Computed values

CaInFeF<sub>6</sub> [No. 149]; r²SCAN; hole effective mass (harmonic mean over directions) 1.551 m_0; Voigt–Reuss–Hill shear modulus 8.90 GPa; E<sub>VRH</sub> 24.30 GPa; C11 66.10 GPa; C12 48.72 GPa; C13 20.55 GPa
InGa<sub>2</sub>AlSb<sub>4</sub> [No. 82]; r²SCAN (remark: without LO-TO splitting); ω<sub>max</sub>(Γ) 303 cm⁻¹
NbWMo2 [F-43m]; HSE06; wavenumber of the lowest-lying optical phonon at the Brillouin zone centre (negative if imaginary) 193.4 cm⁻¹
Y<sub>3</sub>PtAl<sub>3</sub>Sn<sub>2</sub> [No. 189]; HSE12s; volume per atom 21.8 Å³ per atom
Sc<sub>2</sub>AgGa<sub>3</sub> [No. 25]; HSE06 (remark: without LO-TO splitting); ω<sub>max</sub>(Γ) 243 cm⁻¹
AgYS<sub>2</sub> [No. 141]; PBEsol (remark: without LO-TO splitting); ω<sub>max</sub>(Γ) 298 cm⁻¹
Cu<sub>5</sub>Mg [No. 155]; HSE06; D(E) averaged from about 0.2 eV below to about 0.2 eV above E<sub>F</sub> 0.242 states/eV per atom
ordered In0.25Ga0.25Al0.5N [Cm]; LDA; computed energy gap 1.78 eV
FeNi<sub>4</sub> [No. 87]; LDA; heat of formation -0.04 eV per atom
CaY2Pt2Au [I4mm]; HSE06; volume per atom 22.1 Å³ per atom
Ga<sub>3</sub>Al<sub>2</sub>P<sub>4</sub>As [No. 160]; AM05 (remark: doubtful: it includes the strain energy of another functional's geometry); heat of formation -0.43 eV per atom
Sr<sub>2</sub>CuO<sub>2</sub>I [No. 166]; PBEsol; Voigt–Reuss–Hill shear modulus 19.31 GPa; E<sub>VRH</sub> 51.31 GPa; C11 82.77 GPa; C12 40.15 GPa; C13 30.70 GPa
Ca<sub>2</sub>CdZnSe<sub>4</sub> [No. 38]; r2SCAN+D4; wavenumber of the lowest-lying optical phonon at the Brillouin zone centre (negative if imaginary) 31.10 cm⁻¹; mean electronic dielectric constant ε<sub>∞</sub> 4.914; long-wavelength index of refraction (isotropic average) 2.217
TaNb<sub>3</sub>Se<sub>2</sub> [No. 99], (001) in-plane biaxial strain of +1.5%; vdW-DF3-opt2; volume per atom 19.1 Å³ per atom
Sc<sub>3</sub>Pd<sub>2</sub>Ni [No. 123], [110] axis strained by -3%, remaining dimensions unchanged; HSE06; wavenumber of the lowest-lying optical phonon at the Brillouin zone centre (negative if imaginary) 76.63 cm⁻¹
Sr<sub>2</sub>Se<sub>5</sub>S [No. 1]; Hartree-Fock (remark: doubtful: it includes the strain energy of another functional's geometry); ΔH<sub>mix</sub> relative to SrSe<sub>3</sub> (Pc) and SrS<sub>3</sub> (Pc) 10.88 meV per atom
SrAg<sub>2</sub>P<sub>2</sub> [No. 139]; SevenNet-0 (machine-learned potential); wavenumber of the lowest-lying optical phonon at the Brillouin zone centre (negative if imaginary) 55.27 cm⁻¹
La<sub>3</sub>Y<sub>2</sub>Ta<sub>2</sub>O<sub>12</sub> [No. 8]; HSE06 (remark: doubtful: a missing or small moment may come from starting with too little spin, or none); D(E) averaged from about 0.4 eV below to about 0.4 eV above E<sub>F</sub> 0.078 states/eV per atom
Na<sub>2</sub>H<sub>2</sub>ClF<sub>3</sub> [No. 6], (001) in-plane biaxial strain of +1.5%; MACE-MPA-0 (machine-learned potential); volume per atom 15.6 Å³ per atom
HZO [No. 7], (001) in-plane biaxial strain of +0.5%; DSH+SOC; computed energy gap 6.55 eV
MgLaZnIn<sub>2</sub> [No. 119]; PBEsol+D3(BJ); D(E) averaged from about 0.2 eV below to about 0.2 eV above E<sub>F</sub> 0.272 states/eV per atom
Ge3P4 [P-43m]; r²SCAN (remark: without LO-TO splitting); ω<sub>max</sub>(Γ) 373 cm⁻¹
Zr2SiGeO8 [I-4m2], +1% biaxial strain in the (110) plane; r²SCAN; wavenumber of the lowest-lying optical phonon at the Brillouin zone centre (negative if imaginary) 128.6 cm⁻¹; mean electronic dielectric constant ε<sub>∞</sub> 4.031; long-wavelength index of refraction (isotropic average) 2.008
ZrScRu2Co4C2 [I4/mmm]; LDA; net magnetization 0.09 Bohr magnetons per atom